trigonal Zn2SSe in P3m1 (-3% (0001) biaxial strain) was studied in MS2, where its electron effective mass equals 0.16 electron masses. LaBiAl2O6 in Fm-3m (on the lattice of LaLuAl2O6) was studied in DFT (PBEsol), where its electron effective mass equals 0.24 electron masses. Within DFT (PBEsol), 2H delafossite copper gallium oxide (+1.5% (0001) biaxial strain) is found to have an electron effective mass of 0.45 electron masses. Within DFT (PBE), a sheet of Bi2Se3 is found to have an electron effective mass of 0.11 electron masses. An atomically thin sheet of yttrium iodide (YI3) (in the SbI3 lattice) was studied in DFT (PBEsol), where its electron effective mass equals 1.22 electron masses. tetragonal strontium hafnium sulfide (SrHfS3) in P4mm was studied in AM05, where its electron effective mass equals 0.24 electron masses. Within DFT (PBE), tetragonal SnSiC2 in P-4m2 is found to have an electron effective mass of 0.31 electron masses. Within DFT (PBE), cubic tin nitride (Sn3N4) in I-43d is found to have an electron effective mass of 0.14 electron masses.